Calculated properties

DFT (PBEsol) gives La2Co2GeSi [P4mm] a speed of sound (shear waves, polycrystal) of 2.204 km/s and a Debye temperature ΘD from the average sound velocity of 271.7 K. DFT (PBEsol) gives Cs3Au2Cl [Immm] a speed of sound (shear waves, polycrystal) of 0.990 km/s and a Debye temperature ΘD from the average sound velocity of 93.52 K. MACE-MPA-0 (machine-learned potential) gives ordered Zn2Sn0.25Ge0.75O4 [Cm] a speed of sound (shear waves, polycrystal) of 2.933 km/s and a Debye temperature ΘD from the average sound velocity of 436.9 K. DFT (PBEsol) gives K2LiScI2Br4 [I4/m] a speed of sound (shear waves, polycrystal) of 1.667 km/s and a Debye temperature ΘD from the average sound velocity of 176.2 K. DFT (PBEsol) predicts that LuMoN3 [Ama2] has a speed of sound (shear waves, polycrystal) of 2.940 km/s and a Debye temperature ΘD from the average sound velocity of 407.7 K. PET-MAD-S 1.6 (machine-learned potential) gives ordered HfZrGe0.5Si0.5 [C2] a speed of sound (shear waves, polycrystal) of 2.915 km/s and a Debye temperature ΘD from the average sound velocity of 357.8 K. vdW-DF-cx predicts that Cd4Se3O [P-43m] has a speed of sound (shear waves, polycrystal) of 1.023 km/s and a Debye temperature ΘD from the average sound velocity of 119.3 K. PET-MAD-S 1.6 (machine-learned potential) predicts that La6Al3Zn2Cd [Cmmm] has a speed of sound (shear waves, polycrystal) of 1.399 km/s and a Debye temperature ΘD from the average sound velocity of 155.6 K. PET-OMat-S (machine-learned potential) gives In6Bi3Pt [Cm] (remark: doubtful: it relaxed to a cell whose proportions differ from the given one's by over 8%) a speed of sound (shear waves, polycrystal) of 1.055 km/s and a Debye temperature ΘD from the average sound velocity of 113.0 K. DFT (PBEsol) gives Fr2MgTe2 [Ibam] a speed of sound (shear waves, polycrystal) of 1.001 km/s and a Debye temperature ΘD from the average sound velocity of 94.06 K. PET-MAD-S 1.6 (machine-learned potential) predicts that ZnIn3PTe3Se [P1] has a speed of sound (shear waves, polycrystal) of 1.933 km/s and a Debye temperature ΘD from the average sound velocity of 203.9 K. DFT (PBEsol) gives Ir2CoAl3 [P4/mmm] a speed of sound (shear waves, polycrystal) of 3.375 km/s and a Debye temperature ΘD from the average sound velocity of 478.9 K.